DFT results

TiSn3S5Se3 (P1), neutral Se vacancy (site 1 of 3), 24-atom cell, from the pure elements by r2SCAN (remark: doubtful: it includes the strain energy of another functional's geometry) => formation energy 1.23 eV
NbCoNi3Ag (No. 160) by PBEsol+DMFT => long-time d-shell moment in the paramagnet (maximum over sites) 0.301 Bohr magnetons, maximum equal-time d-shell moment 1.765 Bohr magnetons, QP mass enhancement 1.544
CsKMg2Sb2 (No. 99), neutral vacant Cs site, 24-atom supercell, elemental reference states by PBEsol+D3 => formation energy 2.55 eV
CrGaF4 (No. 15) by HSE06 => calculated largest energy gap near the Fermi level 2.210 eV, calculated E_LUMO − E_HOMO 2.210 eV, largest single-site spin moment (m_max) 2.583 Bohr magnetons
EuIrAl4Si2 (P4/mmm), Zr substituting for Eu, 1 in 4 by r2SCAN => substitutional energy 1.75 eV
AlBNP (Pmc21), Ge substituting for B, 1 in 8 by HSE06 => calculated largest energy gap near the Fermi level 1.177 eV, calculated E_LUMO − E_HOMO 0.000 eV
Ta2O5 (Cmmm), Pd substituting for Ta, 25% Pd by MS2 => net spin magnetization integrated over the cell 1 Bohr magnetons, largest single-site spin moment (m_max) 0.283 Bohr magnetons
HfPd5Zn (P4/mmm) by HSE12s => density of states N(E) averaged over approximately E_F ± 0.4 eV 0.283 states/eV per atom
HfTaC2 (R-3m), V substituting for Ta, 1 in 7 by LDA (remark: doubtful: it includes the strain energy of another functional's geometry) => substitutional energy 0.97 eV
SrPd2Zn (No. 12), neutral vacant Pd site, 36-atom supercell, elemental reference states by r2SCAN => formation energy 1.92 eV
Ca4Ni3Bi8 (No. 115), neutral vacant Bi site (site 1 of 4), 30-atom supercell, elemental reference states by r2SCAN (remark: doubtful: the cells may differ in a second way, such as a distortion that only some of them made, so their differences needn't come from the stated change) => formation energy 0.64 eV
Cs2Rb2Na4SeS3 (I4mm) by HSE06 => heat of formation -1.15 eV per atom
ScRu2CoGa4 (No. 166), (11-20) face, 8.5 Å thick layer by HSE06 => workfunction 4.48 eV
Y4Au4SiGe3 (Cm) by PBEsol => bulk modulus 106 GPa
Sc2SiSe (Cmcm) by MS0 (remark: doubtful: it includes the strain energy of another functional's geometry) => heat of formation -1.23 eV per atom
Ti2Ag (I4/mmm), Au substituting for Ti, 1 in 18 by r2SCAN => unit-cell parameter a 2.895 angstrom, length of lattice vector c 12.20 angstrom, mean dopant–neighbour distance over the 12 closest atoms 2.884 angstrom, ΔV_atom/V_atom -0.249 %